An isolated sheet of WSnS<sub>4</sub> (Pmmn) (4L) was studied in r²SCAN+rVV10+SOC, where its calculated band gap equals 0.00 eV.

A (10-11) film of Ti3In2 (about 8 Å thick ({411} on the underlying cubic axes)) was studied in optB86b-vdW, where its calculated band gap equals 0.00 eV.

Within HISS, a (100) slab of InAl<sub>2</sub>NP<sub>2</sub> (I-4m2) (7.5 Å slab) is found to have a calculated band gap of 1.73 eV.

A (10-10) slab of Ba<sub>2</sub>MgF<sub>6</sub> (P-3m1) (19.9 Å slab) was studied in hybrid DFT (HSE06), where its calculated band gap equals 6.72 eV.

A (100) slab of LiVF<sub>4</sub> (Cmmm) (9.6 Å slab) was studied in WC, where its calculated band gap equals 0.00 eV.

A (001) slab of LaRhGe<sub>2</sub> (Cmcm) (6.5 Å slab) was studied in hybrid DFT (HSE06), where its calculated band gap equals 0.00 eV.

A (100) slab of Ga<sub>3</sub>NAsSb (Imm2) (5.6 Å slab) was studied in HISS, where its calculated band gap equals 0.32 eV.

Within AM05, a (100) slab of ScSeS (P-1) (3.7 Å slab) is found to have a calculated band gap of 0.72 eV.

Within DD-r²SCANH, K4Ba4Hg4Bi3Sb (P-43m) (remark: doubtful: the k-points may have missed a band edge, or a crossing of bands) is found to have a calculated band gap of 1.25 eV.

Within GW (G₀W₀@HSE06), AlVNb<sub>2</sub>O<sub>8</sub> (Cm) is found to have a calculated band gap of 3.05 eV.

A (100)-oriented slab of LaAg<sub>2</sub>Zn<sub>2</sub> (~8 Å thick, indexed on the ordered crystal's axes) was studied in hybrid DFT (HSE06), where its calculated band gap equals 0.00 eV.

ScAlO3 perovskite (Pnma) was studied in mBEEF, where its calculated band gap equals 5.31 eV.